Simulation summary

La<sub>2</sub>Pt<sub>4</sub>NiGa<sub>3</sub> (C222)
functional: HSE12
D(E) averaged from about 0.4 eV below to about 0.4 eV above E<sub>F</sub>: 0.370 states/eV per atom

Na<sub>2</sub>Cu<sub>2</sub>CrTe<sub>4</sub> (C2/m), (010) slab, 4.0 Å thick layer
functional: DFT-PBEsol
D(E) averaged from about 0.2 eV below to about 0.2 eV above E<sub>F</sub>: 0.254 states/eV per atom
spin polarization around the Fermi energy: 99.08 %
largest local magnetic moment (spin contribution): 2.521 Bohr magnetons

SnHg<sub>3</sub>Se<sub>4</sub> (I-42m), (100) slab, 6.3 Å thick layer
functional: DFT-PBEsol
surface energy per unit area: 0.29 J m-2

Sc<sub>5</sub>SbBi<sub>4</sub> (Immm), neutral Bi self-interstitial, 30-atom supercell
functional: DFT-r2SCAN
D(E) averaged from about 0.4 eV below to about 0.4 eV above E<sub>F</sub>: 0.247 states/eV per atom

CsNiBr<sub>3</sub> (cesium nickel tribromide) (P6<sub>3</sub>/mmc), (11-20) slab, 11.1 Å thick layer
functional: DFT-HSE06
net magnetic moment μ: 0.40 μB/atom

InGa<sub>2</sub>AlSb<sub>4</sub> (I-42m), neutral H at an interstitial site, 32-atom cell, μ<sub>i</sub> = μ<sub>i</sub>(pure element)
functional: DFT-PBEsol
defect formation energy: 1.21 eV

Hf3C2Si (P63/mmc)
functional: PET-MAD-S 1.6 (machine-learned potential)
C<sub>44</sub>: 135.0 GPa
Poisson's ratio (Voigt–Reuss–Hill average): 0.243

Ti<sub>3</sub>MoAl<sub>2</sub> (P-3m1), (10-10) slab, 3.9 Å thick layer
functional: DFT-PBEsol
vacuum work function: 4.04 eV